DFT results

compound  case  method  remark  result
β-Si3N4(0001) with 6.0 × 10¹⁴ cm⁻² OH and 6.0 × 10¹⁴ cm⁻² NH  reaction O-H* + MoO2(acac)2 → O-MoO2(acac)* + Hacac (MoO2(acac)2 = bis(acetylacetonato)dioxomolybdenum), 1.50 nm² cell  HSE06-D3(BJ)//r2SCAN+rVV10  r2SCAN+rVV10 missed its lab check on barriers; the slab has a lower form  energy barrier with respect to the adsorbed state 0.75 eV; E_TS − E(separated reactants) -0.72 eV
H/Ge(111) at a coverage of one H on every top-layer Ge atom  etch step (*Ge)SiHF2 + H2O(g) → *GeH + SiHF2(OH)(g) (H2O breaking the last Si-Ge back bond), 1.25 nm² cell  HSE06-D3(BJ)//r2SCAN+rVV10 with a ωB97M-V cluster correction  r2SCAN+rVV10 missed its lab check on barriers  reaction barrier measured from the adsorbed initial state 1.23 eV; relative TS energy (separated reactants = 0) 0.98 eV; reverse barrier from the adsorbed products 2.06 eV; overall energy barrier (largest increase from any state to a subsequent one, including desorption) 1.23 eV
amorphous InGaZnO4 with 6.9 OH per nm²  reaction O-H* + SnMe4 → O-SnMe3* + CH4 (first ligand exchange), 1.16 nm² cell  HSE06-D3(BJ)//r2SCAN+rVV10  r2SCAN+rVV10 missed its lab check on barriers; one patch of a glass that a learned potential made  ΔE‡ relative to the adsorbed reactants 1.23 eV; relative energy of the TS (separated reactants = 0) 0.45 eV; reverse barrier from the adsorbed products 1.83 eV; overall energy barrier including desorption (largest rise from any state to a subsequent one) 1.23 eV
Cu native-oxide surrogate, Cu2O(100) with 5.6 bridging OH per square nanometer  reaction O-H* + Mo(MeCp)(CO)2(NO) → O-Mo(CO)2(NO)* + MeCpH (Mo(MeCp)(CO)2(NO) = dicarbonyl(methylcyclopentadienyl)(nitrosyl)molybdenum), 1.43 nm² cell  optB88-vdW//r2SCAN+rVV10  r2SCAN+rVV10 missed its lab check on barriers  energy barrier with respect to the adsorbed state 1.27 eV; E_TS − E(separated reactants) 0.33 eV